First-principles data

crystal & system & functional & remark & ⁷¹Ga quadrupolar coupling constant C_Q [MHz] & η$_{Q}$ \\
\hline
a-InGaZnO$_{4}$ (cooling rate 270 K/ps) & Ga atom (neighbours O at 1.85, 1.85, 1.90 and 1.90 Å; nearest metal Zn at 2.87 Å; 2.46 Å from the defect) at interstitial H (charge +1; as a hydroxyl; nearest metals Zn at 2.3 Å, Zn at 2.4 Å, Ga at 2.5 Å, Ga at 2.8 Å and In at 3.2 Å) & LAK on r²SCAN geometries & such values missed their lab check; a learned potential made the glass; the sign means little, as η is near 1 & -6.9 & 1 \\